| Crystal | System | Functional | Remark | Change in adsorption energy from the clean surface (positive if weaker) [eV] |
|---|---|---|---|---|
| IrCp(CO)2 adsorbed on Ir(211) precovered with 7.7 NH per nm² | 1.82 nm² cell | optB88-vdW//rev-vdW-DF2 | the same calculation in rev-vdW-DF2 missed its lab check on clean surfaces; an adsorbate's ring lies on the surface, and has nearly left its metal; a pose with a barely broken bond is lower; an adsorbed state may be short-lived; it may split as it lands | 1.98 |
| CH2OH on ethylbenzene-modified Mo(321) (1.2 ethylbenzene molecules nm⁻²) | 1.67 nm² cell, PhEt: ethylbenzene | optB88-vdW//rev-vdW-DF2 | the same calculation in rev-vdW-DF2 missed its lab check on clean surfaces; the clean surface's cell may differ in width | 0.06 |
| adsorbed Al(CH3)3 on Al-terminated RuAl(100) carrying 13.0 pre-adsorbed F per nm² | in-plane cell area 1.07 nm² | RPBE//rev-vdW-DF2 | the same calculation in rev-vdW-DF2 missed its lab check on clean surfaces; the surface itself rearranges; the layer rearranges into a higher form than its reference, and a lower one may exist; it binds differently on the clean surface | 0.66 |
| atomic Cl adsorbed on Si-terminated C54-TiSi2(111) precovered with 1.7 C6H6 per nm² | in-plane cell area 1.82 nm² | rev-vdW-DF2 | this method missed its lab check on clean surfaces; the clean surface's cell may differ in width | -0.09 |
| Rh(C2H4)2(acac) adsorbed on Rh(211) precovered with 7.9 NH per nm² | 1.78 nm² cell, acac: acetylacetonate | optB88-vdW//rev-vdW-DF2 | the same calculation in rev-vdW-DF2 missed its lab check on clean surfaces; it binds differently on the clean surface | 1.31 |
| SiH2Cl2 adsorbate on the Si termination of TaSi2(10-12) with an existing CH3O adlayer (7.9 CH3O nm⁻²) | in-plane cell area 1.53 nm² | rev-vdW-DF2 | this method missed its lab check on clean surfaces; the surface itself rearranges; the layer rearranges into a lower form than its reference; an adsorbed state may be short-lived; it may split as it lands; the layer has a lower arrangement that the search missed; the search may have missed a lower arrangement of the layer; may include a further rebuilding of the surface; it binds differently on the clean surface | 0.55 |
| IrAl(110) (Al/Ir-terminated, 2.9 CH2CHCH2 per nm² precoverage) with adsorbed AlH3(N(CH3)3) | in-plane cell area 1.02 nm² | r2SCAN+rVV10//rev-vdW-DF2 | the same calculation in rev-vdW-DF2 missed its lab check on clean surfaces; a bond is so stretched that an adsorbate may be little more than its pieces; it may split as it lands | 0.64 |
| adsorbed Si3H8 on Si-terminated CoSi2(111) carrying 5.4 pre-adsorbed Co per nm² | in-plane cell area 1.12 nm² | r2SCAN+rVV10//rev-vdW-DF2 | the same calculation in rev-vdW-DF2 missed its lab check on clean surfaces; may include the slab's own magnetism; a pose with a barely broken bond is lower; an adsorbed state may be short-lived; it may split as it lands; it binds differently on the clean surface | -2.66 |